Relaxed structures from a DFT study of the reaction O-H* + GeMe4 → O-GeMe3* + CH4 (first ligand exchange) on hydroxylated α-Al2O3(0001), with 15.3 bridging OH per nm²

They can include metastable forms, forms that only their symmetry keeps from distorting, and reference structures, such as a clean host or a free molecule. Many lattices were held, and may come from another functional. Learned potentials proposed many of the starting structures, and made any amorphous part.

A slab (49 Al, 4 C, 1 Ge, 33 H and 84 O atoms), relaxed in r2SCAN+rVV10 with the first 35 atoms held:
171
Lattice="12.5758 0 0 -6.2879 10.891 0 0 0 25" pbc="T T F"
Al 0.001 0 6
Al 8.085 1.556 6
Al 3.594 3.112 6
Al -0.897 4.668 6
Al 7.187 6.224 6
Al 2.696 7.78 6
Al -1.796 9.335 6
O 11.002 0.59 6.137
O 1.299 1.069 6.137
O 3.871 1.453 6.137
O 6.511 2.146 6.137
O 9.383 2.625 6.137
O -0.621 3.009 6.137
O 2.019 3.702 6.137
O 4.892 4.181 6.137
O 7.464 4.565 6.137
O -2.472 5.258 6.137
O 0.401 5.737 6.137
O 2.972 6.121 6.137
O 5.612 6.814 6.137
O -4.091 7.293 6.137
O -1.519 7.677 6.137
O 1.121 8.369 6.137
O 3.994 8.848 6.137
O 6.565 9.233 6.137
O -3.37 9.925 6.137
O -0.498 10.404 6.137
O 2.074 10.788 6.137
Al 5.39 1.038 7.002
Al 0.899 2.594 7.002
Al 8.984 4.149 7.002
Al 4.492 5.705 7.002
Al 0.001 7.261 7.002
Al -4.49 8.817 7.002
Al 3.594 10.373 7.002
Al 2.696 0.519 7.279
Al 10.78 2.075 7.279
Al 6.289 3.631 7.278
Al 1.797 5.187 7.279
Al -2.694 6.742 7.279
Al 5.39 8.298 7.279
Al 0.898 9.854 7.278
O 4.276 0.066 8.279
O 6.788 0.559 8.276
O 9.599 0.932 8.278
O -0.215 1.623 8.279
O 2.296 2.115 8.276
O 5.107 2.487 8.276
O 7.87 3.178 8.278
O 10.381 3.671 8.277
O 0.616 4.044 8.278
O 3.377 4.734 8.279
O 5.889 5.227 8.275
O 8.7 5.599 8.277
O -1.114 6.29 8.28
O 1.398 6.782 8.277
O 4.209 7.155 8.277
O 6.97 7.846 8.279
O -3.093 8.338 8.277
O -0.283 8.711 8.278
O 2.479 9.402 8.278
O 4.991 9.895 8.277
O -4.774 10.267 8.277
Al 0.002 -0.001 9.149
Al 8.085 1.555 9.149
Al 3.595 3.109 9.148
Al 7.188 6.222 9.148
Al 2.696 7.779 9.148
Al -0.897 4.666 9.15
Al -1.796 9.334 9.15
Al 5.388 1.037 9.606
Al 0.896 2.595 9.607
Al 8.981 4.15 9.607
Al 4.488 5.705 9.605
Al -0.003 7.262 9.607
Al -4.493 8.817 9.607
Al 3.591 10.375 9.606
O 8.36 0.122 10.46
O 11.187 0.478 10.465
O 1.112 0.964 10.462
O 3.866 1.676 10.454
O 6.698 2.033 10.46
O 9.197 2.52 10.463
O -0.622 3.234 10.46
O 2.204 3.59 10.465
O 4.704 4.074 10.458
O 7.461 4.788 10.457
O -2.287 5.145 10.465
O 0.214 5.631 10.463
O 2.971 6.346 10.461
O 5.795 6.7 10.463
O 8.297 7.185 10.461
O -1.522 7.901 10.461
O 1.306 8.258 10.463
O 3.807 8.744 10.46
O 6.564 9.457 10.459
O -3.186 9.812 10.464
O -0.685 10.298 10.462
Al 2.697 0.517 11.382
Al 10.781 2.074 11.383
Al 6.289 3.626 11.381
Al 1.798 5.186 11.382
Al -2.695 6.74 11.386
Al 5.391 8.297 11.378
Al 0.899 9.853 11.383
Al 12.555 0.021 11.716
Al 8.064 1.576 11.717
Al 3.574 3.131 11.713
Al -0.92 4.689 11.719
Al 7.164 6.238 11.713
Al 2.674 7.801 11.715
Al -1.819 9.354 11.718
O 5.118 2.647 12.543
O 6.94 0.442 12.605
H 4.823 0.601 12.637
O 9.605 1.099 12.563
O -0.422 1.542 12.624
O 2.453 2 12.608
H 0.333 2.157 12.644
O 7.66 3.097 12.625
O -2.041 3.553 12.607
H 8.413 3.714 12.646
O 0.624 4.213 12.565
O 3.176 4.657 12.621
O 6.037 5.107 12.6
H 3.929 5.275 12.631
O 8.704 5.767 12.561
O -1.322 6.21 12.624
O 1.549 6.667 12.602
H -0.569 6.827 12.643
O 4.216 7.33 12.567
O 6.765 7.766 12.616
O -2.946 8.221 12.604
H 7.524 8.377 12.636
O -0.277 8.879 12.562
O 2.272 9.321 12.623
O 5.146 9.776 12.607
H 3.024 9.94 12.645
O -4.767 10.437 12.563
O -2.219 10.877 12.621
H 7.338 0.155 13.432
H 2.859 1.715 13.431
H -1.632 3.26 13.427
H 6.425 4.809 13.428
H 1.939 6.387 13.434
H -2.557 7.933 13.435
H 5.558 9.489 13.427
H 9.771 1.365 13.468
H 5.293 2.858 13.461
H 0.789 4.48 13.47
H 8.855 6.019 13.474
H 4.361 7.645 13.46
H -0.108 9.136 13.469
H -4.6 10.705 13.467
H 6.823 6.666 14.726
H 4.292 4.027 14.752
H 3.518 6.693 15.116
H 5.659 3.197 15.569
H 7.694 5.355 15.573
C 4.789 3.847 15.71
C 6.998 6.191 15.696
C 3.893 6.849 16.131
H 4.244 7.88 16.222
H 4.084 3.332 16.367
H 7.463 6.925 16.359
Ge 5.323 5.561 16.486
H 3.06 6.709 16.824
C 5.57 5.358 18.413
H 6.351 4.623 18.622
H 4.645 5.019 18.885
H 5.862 6.308 18.866

A slab (49 Al, 3 C, 1 Ge, 29 H and 84 O atoms), relaxed in r2SCAN+rVV10 with the first 35 atoms held:
166
Lattice="12.5758 0 0 -6.2879 10.891 0 0 0 25" pbc="T T F"
Al 0.001 0 6
Al 8.085 1.556 6
Al 3.594 3.112 6
Al -0.897 4.668 6
Al 7.187 6.224 6
Al 2.696 7.78 6
Al -1.796 9.335 6
O 11.002 0.59 6.137
O 1.299 1.069 6.137
O 3.871 1.453 6.137
O 6.511 2.146 6.137
O 9.383 2.625 6.137
O -0.621 3.009 6.137
O 2.019 3.702 6.137
O 4.892 4.181 6.137
O 7.464 4.565 6.137
O -2.472 5.258 6.137
O 0.401 5.737 6.137
O 2.972 6.121 6.137
O 5.612 6.814 6.137
O -4.091 7.293 6.137
O -1.519 7.677 6.137
O 1.121 8.369 6.137
O 3.994 8.848 6.137
O 6.565 9.233 6.137
O -3.37 9.925 6.137
O -0.498 10.404 6.137
O 2.074 10.789 6.137
Al 5.391 1.038 7.002
Al 0.899 2.594 7.002
Al 8.984 4.149 7.002
Al 4.492 5.705 7.002
Al 0.001 7.261 7.002
Al -4.491 8.817 7.002
Al 3.594 10.373 7.002
Al 2.696 0.519 7.276
Al 10.78 2.075 7.278
Al 6.288 3.63 7.277
Al 1.798 5.188 7.28
Al -2.693 6.742 7.278
Al 5.388 8.3 7.28
Al 0.901 9.854 7.278
O 4.279 0.064 8.276
O 6.789 0.561 8.274
O 9.599 0.935 8.275
O -0.213 1.623 8.276
O 2.297 2.114 8.273
O 5.106 2.488 8.277
O 7.867 3.181 8.28
O 10.378 3.673 8.274
O 0.618 4.045 8.276
O 3.377 4.736 8.28
O 5.888 5.226 8.277
O 8.698 5.599 8.278
O -1.111 6.287 8.28
O 1.403 6.781 8.282
O 4.204 7.152 8.286
O 6.97 7.847 8.276
O -3.091 8.337 8.273
O -0.277 8.708 8.275
O 2.477 9.403 8.279
O 4.991 9.895 8.274
O -4.771 10.268 8.275
Al 0.002 0.001 9.149
Al 8.088 1.556 9.149
Al 3.591 3.111 9.143
Al -0.895 4.664 9.147
Al 7.183 6.225 9.143
Al -1.788 9.329 9.143
Al 2.695 7.786 9.168
Al 5.392 1.032 9.602
Al 0.897 2.595 9.607
Al 8.979 4.154 9.605
Al 4.483 5.708 9.609
Al 0.009 7.254 9.611
Al -4.491 8.82 9.6
Al 3.592 10.375 9.608
O -0.631 3.233 10.445
O 8.306 7.187 10.45
O 6.569 9.467 10.447
O 8.361 0.129 10.457
O 11.188 0.486 10.457
O 1.116 0.965 10.461
O 3.869 1.663 10.454
O 6.694 2.036 10.46
O 9.19 2.527 10.463
O 2.21 3.58 10.46
O 4.702 4.074 10.465
O 7.456 4.796 10.467
O -2.288 5.147 10.462
O 0.223 5.633 10.477
O 2.966 6.326 10.497
O 5.797 6.707 10.461
O -1.516 7.895 10.453
O 1.313 8.241 10.476
O 3.801 8.742 10.453
O -3.178 9.806 10.457
O -0.676 10.295 10.454
Al 2.697 0.496 11.378
Al 10.778 2.077 11.378
Al 6.282 3.632 11.367
Al 1.806 5.176 11.429
Al -2.689 6.739 11.377
Al 5.393 8.333 11.376
Al 0.919 9.845 11.376
Al -0.015 0.033 11.723
Al 8.057 1.587 11.719
Al 3.562 3.08 11.7
Al -0.915 4.686 11.708
Al 7.177 6.268 11.699
Al -1.805 9.347 11.702
Al 2.694 7.762 11.758
O 5.122 2.658 12.545
O 0.628 4.182 12.517
O -0.265 8.876 12.549
O 6.943 0.442 12.606
H 4.841 0.58 12.63
O 9.598 1.122 12.563
O -0.421 1.556 12.617
O 2.448 1.961 12.606
H 0.327 2.179 12.622
O 7.64 3.124 12.617
O -2.041 3.564 12.604
H 8.398 3.735 12.643
O 3.162 4.566 12.648
O 5.99 5.171 12.613
O 8.698 5.769 12.565
O -1.313 6.21 12.621
H -0.575 6.847 12.609
O 4.268 7.454 12.597
O 6.786 7.787 12.596
O -2.93 8.217 12.597
H 7.533 8.409 12.627
O 2.29 9.321 12.605
O 5.127 9.816 12.57
H 3.066 9.911 12.625
O -4.763 10.42 12.552
O -2.207 10.862 12.618
H 3.982 5.073 12.67
O 1.629 6.644 12.737
H 4.686 6.634 12.872
H 7.351 0.157 13.429
H 2.856 1.67 13.426
H -1.641 3.267 13.426
H 0.807 4.341 13.443
H 6.385 4.876 13.44
H -2.533 7.936 13.426
H -0.136 9.177 13.449
H 5.383 9.441 13.417
H 9.777 1.363 13.472
H 5.313 2.835 13.465
H 8.851 6.063 13.464
H -4.6 10.659 13.465
Ge 1.726 6.606 14.539
H 4.034 5.593 14.94
H 1.327 9.097 14.881
H -0.326 5.094 14.967
H 4.11 7.366 15.073
H 1.18 4.144 15.221
H -0.195 8.182 15.172
C 0.704 5.124 15.33
C 3.516 6.482 15.302
C 0.889 8.195 15.311
H 0.678 5.346 16.401
H 3.391 6.396 16.386
H 1.089 8.184 16.386

A slab (49 Al, 3 C, 1 Ge, 29 H and 84 O atoms), relaxed in r2SCAN+rVV10 with the first 35 atoms held:
166
Lattice="12.5758 0 0 -6.2879 10.891 0 0 0 25" pbc="T T F"
Al 0.001 0 6
Al 8.085 1.556 6
Al 3.594 3.112 6
Al -0.897 4.668 6
Al 7.187 6.224 6
Al 2.696 7.78 6
Al -1.796 9.335 6
O 11.002 0.59 6.137
O 1.299 1.069 6.137
O 3.871 1.453 6.137
O 6.511 2.146 6.137
O 9.383 2.625 6.137
O -0.621 3.009 6.137
O 2.019 3.702 6.137
O 4.892 4.181 6.137
O 7.464 4.565 6.137
O -2.472 5.258 6.137
O 0.401 5.737 6.137
O 2.972 6.121 6.137
O 5.612 6.814 6.137
O -4.091 7.293 6.137
O -1.519 7.677 6.137
O 1.121 8.369 6.137
O 3.994 8.848 6.137
O 6.565 9.233 6.137
O -3.37 9.925 6.137
O -0.498 10.404 6.137
O 2.074 10.789 6.137
Al 5.391 1.038 7.002
Al 0.899 2.594 7.002
Al 8.984 4.149 7.002
Al 4.492 5.705 7.002
Al 0.001 7.261 7.002
Al -4.491 8.817 7.002
Al 3.594 10.373 7.002
Al 2.696 0.519 7.277
Al 10.78 2.075 7.279
Al 6.288 3.63 7.278
Al 1.797 5.188 7.281
Al -2.693 6.742 7.278
Al 5.388 8.3 7.28
Al 0.9 9.854 7.278
O 4.278 0.064 8.276
O 6.789 0.561 8.275
O 9.598 0.934 8.277
O -0.214 1.623 8.276
O 2.297 2.114 8.274
O 5.106 2.488 8.278
O 7.867 3.181 8.281
O 10.378 3.672 8.275
O 0.618 4.045 8.277
O 3.377 4.736 8.281
O 5.888 5.225 8.276
O 8.698 5.599 8.277
O -1.111 6.287 8.28
O 1.402 6.781 8.282
O 4.204 7.152 8.286
O 6.97 7.847 8.275
O -3.091 8.337 8.272
O -0.278 8.708 8.275
O 2.477 9.404 8.279
O 4.991 9.895 8.274
O -4.772 10.268 8.274
Al 0.001 0.001 9.149
Al 3.591 3.111 9.145
Al -0.895 4.664 9.148
Al 7.182 6.225 9.141
Al -1.789 9.329 9.141
Al 8.087 1.555 9.15
Al 2.694 7.786 9.167
Al 5.392 1.032 9.602
Al 0.897 2.596 9.608
Al 8.979 4.153 9.605
Al 4.482 5.708 9.61
Al 0.009 7.254 9.611
Al -4.491 8.82 9.599
Al 3.591 10.375 9.609
O -0.631 3.234 10.446
O 8.306 7.187 10.448
O 6.569 9.467 10.446
O 8.362 0.126 10.46
O 11.189 0.485 10.458
O 1.116 0.965 10.461
O 3.869 1.664 10.454
O 6.694 2.034 10.461
O 9.19 2.525 10.464
O 2.21 3.581 10.464
O 4.702 4.073 10.466
O 7.456 4.795 10.467
O -2.288 5.147 10.463
O 0.222 5.633 10.479
O 2.963 6.325 10.495
O 5.799 6.706 10.457
O -1.517 7.895 10.452
O 1.314 8.241 10.476
O 3.799 8.744 10.454
O -3.179 9.806 10.456
O -0.676 10.295 10.453
Al 2.696 0.497 11.378
Al 10.778 2.077 11.379
Al 6.283 3.631 11.367
Al 1.807 5.176 11.433
Al -2.69 6.739 11.377
Al 5.394 8.333 11.37
Al 0.918 9.843 11.378
Al -0.017 0.033 11.723
Al 8.057 1.585 11.722
Al 3.564 3.082 11.702
Al -0.917 4.687 11.71
Al 7.177 6.267 11.697
Al -1.807 9.348 11.7
Al 2.695 7.761 11.757
O 5.124 2.657 12.546
O 0.625 4.186 12.522
O -0.267 8.875 12.541
O 6.947 0.438 12.61
H 4.839 0.58 12.631
O 9.599 1.119 12.562
O -0.422 1.556 12.618
O 2.449 1.963 12.607
H 0.326 2.179 12.626
O 7.64 3.124 12.617
O -2.045 3.564 12.601
H 8.401 3.733 12.643
O 5.992 5.17 12.615
O 8.697 5.77 12.565
O -1.313 6.211 12.623
H -0.576 6.847 12.606
O 4.274 7.446 12.577
O 6.787 7.787 12.592
O -2.932 8.219 12.594
H 7.536 8.408 12.623
O 2.284 9.31 12.621
O 5.129 9.814 12.573
H 3.06 9.899 12.643
O -4.763 10.421 12.551
O -2.208 10.863 12.617
O 3.168 4.569 12.653
H 3.991 5.072 12.674
O 1.631 6.643 12.739
H 4.694 6.629 12.859
H 7.366 0.141 13.423
H 2.855 1.668 13.427
H -1.654 3.269 13.427
H 0.802 4.345 13.448
H 6.393 4.872 13.439
H -2.542 7.942 13.428
H -0.141 9.164 13.445
H 5.402 9.432 13.412
H 9.787 1.344 13.473
H 5.312 2.84 13.466
H 8.843 6.07 13.463
H -4.6 10.658 13.465
Ge 1.731 6.617 14.54
H 1.764 4.069 15.043
H 4.212 6.194 15.031
H -0.506 7.795 14.985
H 3.867 7.934 14.998
H 0.861 8.959 15.095
H 0.091 4.705 15.201
C 3.487 6.962 15.307
C 0.523 7.944 15.319
C 1.153 4.921 15.351
H 1.303 5.063 16.426
H 3.356 6.943 16.394
H 0.551 7.812 16.405

A slab (49 Al, 3 C, 1 Ge, 29 H and 84 O atoms), relaxed in r2SCAN+rVV10 with the first 35 atoms held:
166
Lattice="12.5758 0 0 -6.2879 10.891 0 0 0 25" pbc="T T F"
Al 0.001 0 6
Al 8.085 1.556 6
Al 3.594 3.112 6
Al -0.897 4.668 6
Al 7.187 6.224 6
Al 2.696 7.78 6
Al -1.796 9.335 6
O 11.002 0.59 6.137
O 1.299 1.069 6.137
O 3.871 1.453 6.137
O 6.511 2.146 6.137
O 9.383 2.625 6.137
O -0.621 3.009 6.137
O 2.019 3.702 6.137
O 4.892 4.181 6.137
O 7.464 4.565 6.137
O -2.472 5.258 6.137
O 0.401 5.737 6.137
O 2.972 6.121 6.137
O 5.612 6.814 6.137
O -4.091 7.293 6.137
O -1.519 7.677 6.137
O 1.121 8.369 6.137
O 3.994 8.848 6.137
O 6.565 9.233 6.137
O -3.37 9.925 6.137
O -0.498 10.404 6.137
O 2.074 10.789 6.137
Al 5.391 1.038 7.002
Al 0.899 2.594 7.002
Al 8.984 4.149 7.002
Al 4.492 5.705 7.002
Al 0.001 7.261 7.002
Al -4.491 8.817 7.002
Al 3.594 10.373 7.002
Al 2.696 0.519 7.276
Al 10.78 2.075 7.278
Al 6.288 3.63 7.276
Al 1.798 5.188 7.28
Al -2.693 6.742 7.278
Al 5.388 8.3 7.28
Al 0.9 9.854 7.278
O 4.279 0.064 8.277
O 6.788 0.561 8.274
O 9.6 0.935 8.274
O -0.214 1.624 8.278
O 2.297 2.114 8.272
O 5.105 2.487 8.274
O 7.867 3.181 8.28
O 10.38 3.671 8.275
O 0.616 4.045 8.277
O 3.376 4.737 8.28
O 5.888 5.227 8.276
O 8.698 5.599 8.277
O -1.11 6.288 8.282
O 1.403 6.781 8.282
O 4.204 7.152 8.285
O 6.969 7.847 8.277
O -3.092 8.336 8.273
O -0.278 8.709 8.275
O 2.478 9.403 8.279
O 4.992 9.896 8.274
O -4.772 10.268 8.275
Al 8.089 1.555 9.148
Al 3.591 3.112 9.14
Al -0.895 4.663 9.149
Al 7.182 6.225 9.143
Al -1.789 9.329 9.144
Al 0.002 0.001 9.151
Al 2.695 7.785 9.167
Al 5.392 1.032 9.601
Al 0.897 2.595 9.608
Al 8.978 4.153 9.604
Al 4.482 5.709 9.609
Al 0.01 7.253 9.611
Al -4.493 8.821 9.601
Al 3.593 10.375 9.608
O 8.304 7.186 10.448
O 6.568 9.468 10.45
O 8.36 0.134 10.45
O 11.188 0.487 10.46
O 1.115 0.964 10.461
O 3.868 1.661 10.451
O 6.692 2.036 10.459
O 9.191 2.528 10.463
O -0.624 3.236 10.456
O 2.202 3.581 10.461
O 4.703 4.07 10.454
O 7.454 4.797 10.465
O -2.287 5.146 10.457
O 0.227 5.632 10.483
O 2.969 6.333 10.498
O 5.792 6.708 10.468
O -1.514 7.898 10.455
O 1.309 8.241 10.473
O 3.807 8.741 10.453
O -3.178 9.805 10.457
O -0.675 10.295 10.459
Al 2.696 0.494 11.379
Al 10.777 2.079 11.382
Al 6.28 3.632 11.364
Al 1.81 5.184 11.438
Al -2.692 6.739 11.37
Al 5.393 8.335 11.385
Al 0.919 9.847 11.371
Al -0.015 0.035 11.724
Al 8.054 1.589 11.717
Al 3.562 3.077 11.69
Al -0.915 4.689 11.712
Al 7.175 6.267 11.7
Al -1.804 9.346 11.706
Al 2.7 7.769 11.756
O 5.119 2.658 12.542
O 6.946 0.442 12.61
H 4.838 0.585 12.632
O 9.596 1.123 12.562
O -0.422 1.557 12.621
O 2.447 1.963 12.601
H 0.328 2.178 12.637
O 7.637 3.126 12.613
O -2.045 3.566 12.602
H 8.396 3.738 12.638
O 0.623 4.207 12.566
O 3.168 4.569 12.608
O 5.986 5.17 12.611
O 8.696 5.767 12.56
O -1.325 6.217 12.598
H -0.585 6.85 12.61
O 4.262 7.463 12.634
O 6.786 7.786 12.597
O -2.939 8.22 12.592
H 7.535 8.407 12.628
O -0.268 8.876 12.577
O 2.293 9.34 12.565
O 5.128 9.818 12.574
H 3.061 9.937 12.594
O -4.763 10.422 12.554
O -2.207 10.863 12.618
H 3.989 5.07 12.662
O 1.643 6.662 12.744
H 4.68 6.627 12.862
H 7.381 0.15 13.417
H 2.848 1.677 13.426
H -1.655 3.272 13.43
H 6.377 4.87 13.439
H -2.554 7.939 13.427
H 5.381 9.444 13.422
H 9.774 1.355 13.474
H 5.3 2.849 13.463
H 0.779 4.429 13.484
H 8.86 6.046 13.461
H -0.157 9.233 13.46
H -4.599 10.66 13.466
Ge 1.758 6.679 14.55
H 4.138 5.828 14.954
H -0.761 6.729 15.017
H 3.029 8.846 14.959
H 2.984 4.486 15.094
H -0.23 5.056 15.089
H 1.292 9.16 15.081
C 3.15 5.539 15.317
C 0.059 6.082 15.326
C 2.081 8.444 15.312
H 3.119 5.698 16.4
H 0.185 6.152 16.411
H 2.119 8.303 16.398

A slab (49 Al, 3 C, 1 Ge, 29 H and 84 O atoms), relaxed in r2SCAN+rVV10 with the first 35 atoms held:
166
Lattice="12.5758 0 0 -6.2879 10.891 0 0 0 25" pbc="T T F"
Al 0.001 0 6
Al 8.085 1.556 6
Al 3.594 3.112 6
Al -0.897 4.668 6
Al 7.187 6.224 6
Al 2.696 7.78 6
Al -1.796 9.335 6
O 11.002 0.59 6.137
O 1.299 1.069 6.137
O 3.871 1.453 6.137
O 6.511 2.146 6.137
O 9.383 2.625 6.137
O -0.621 3.009 6.137
O 2.019 3.702 6.137
O 4.892 4.181 6.137
O 7.464 4.565 6.137
O -2.472 5.258 6.137
O 0.401 5.737 6.137
O 2.972 6.121 6.137
O 5.612 6.814 6.137
O -4.091 7.293 6.137
O -1.519 7.677 6.137
O 1.121 8.369 6.137
O 3.994 8.848 6.137
O 6.565 9.233 6.137
O -3.37 9.925 6.137
O -0.498 10.404 6.137
O 2.074 10.788 6.137
Al 5.39 1.038 7.002
Al 0.899 2.594 7.002
Al 8.984 4.149 7.002
Al 4.492 5.705 7.002
Al 0.001 7.261 7.002
Al -4.49 8.817 7.002
Al 3.594 10.373 7.002
Al 2.696 0.519 7.277
Al 10.78 2.075 7.279
Al 6.288 3.631 7.278
Al 1.798 5.188 7.281
Al -2.693 6.742 7.278
Al 5.388 8.3 7.28
Al 0.9 9.854 7.278
O 4.278 0.064 8.276
O 6.788 0.561 8.275
O 9.599 0.935 8.276
O -0.213 1.623 8.277
O 2.297 2.114 8.273
O 5.106 2.488 8.277
O 7.867 3.181 8.281
O 10.379 3.673 8.274
O 0.617 4.045 8.277
O 3.377 4.736 8.281
O 5.887 5.226 8.277
O 8.697 5.599 8.278
O -1.111 6.287 8.28
O 1.403 6.781 8.283
O 4.204 7.151 8.286
O 6.97 7.847 8.277
O -3.091 8.337 8.273
O -0.278 8.708 8.276
O 2.477 9.404 8.279
O 4.991 9.896 8.274
O -4.771 10.267 8.275
Al 0.002 0.001 9.149
Al 8.088 1.556 9.149
Al 3.591 3.111 9.143
Al -0.895 4.663 9.147
Al 7.182 6.225 9.143
Al -1.789 9.329 9.143
Al 2.695 7.786 9.168
Al 5.392 1.032 9.602
Al 0.897 2.595 9.608
Al 8.978 4.154 9.605
Al 4.482 5.708 9.61
Al 0.009 7.254 9.611
Al -4.491 8.82 9.601
Al 3.592 10.375 9.608
O -0.631 3.233 10.446
O 6.568 9.467 10.448
O 8.362 0.129 10.457
O 11.188 0.486 10.458
O 1.116 0.964 10.462
O 3.869 1.662 10.454
O 6.694 2.036 10.46
O 9.19 2.527 10.464
O 2.209 3.58 10.46
O 4.701 4.073 10.465
O 7.455 4.796 10.468
O -2.288 5.147 10.463
O 0.223 5.633 10.479
O 2.966 6.326 10.499
O 5.796 6.707 10.463
O 8.305 7.187 10.45
O -1.515 7.895 10.454
O 1.313 8.241 10.476
O 3.801 8.741 10.453
O -3.178 9.805 10.457
O -0.675 10.294 10.454
Al 2.697 0.495 11.379
Al 10.778 2.077 11.38
Al 6.281 3.632 11.368
Al 1.806 5.176 11.431
Al -2.69 6.739 11.377
Al 5.393 8.333 11.377
Al 0.919 9.845 11.375
Al -0.015 0.033 11.723
Al 8.057 1.588 11.719
Al 3.562 3.08 11.7
Al -0.916 4.686 11.709
Al 7.176 6.267 11.7
Al -1.804 9.347 11.703
Al 2.694 7.763 11.758
O 5.121 2.658 12.545
O 0.628 4.184 12.52
O 6.942 0.443 12.606
H 4.84 0.58 12.63
O 9.597 1.122 12.564
O -0.421 1.556 12.618
O 2.448 1.961 12.605
H 0.328 2.179 12.623
O 7.639 3.124 12.618
O -2.041 3.564 12.604
H 8.397 3.735 12.644
O 3.161 4.565 12.645
O 5.988 5.17 12.612
O 8.698 5.769 12.565
O -1.314 6.211 12.62
H -0.576 6.847 12.609
O 4.267 7.456 12.602
O 6.785 7.786 12.596
O -2.93 8.217 12.598
H 7.532 8.409 12.628
O -0.264 8.876 12.552
O 2.293 9.325 12.598
O 5.126 9.817 12.569
H 3.068 9.916 12.616
O -4.763 10.419 12.553
O -2.207 10.862 12.619
H 3.98 5.073 12.67
O 1.629 6.647 12.739
H 4.683 6.633 12.872
H 7.351 0.158 13.429
H 2.854 1.671 13.427
H -1.644 3.269 13.428
H 0.804 4.345 13.447
H 6.38 4.877 13.442
H -2.531 7.935 13.426
H -0.135 9.185 13.45
H 5.376 9.443 13.418
H 9.777 1.363 13.473
H 5.313 2.832 13.466
H 8.849 6.063 13.464
H -4.6 10.659 13.466
Ge 1.724 6.612 14.542
H 1.434 9.121 14.842
H -0.397 5.19 14.915
H 3.974 5.475 14.936
H 4.144 7.243 15.081
H -0.11 8.276 15.216
H 1.056 4.187 15.255
C 0.617 5.188 15.323
C 3.505 6.389 15.304
C 0.979 8.248 15.311
H 0.556 5.433 16.388
H 3.376 6.304 16.388
H 1.22 8.249 16.378
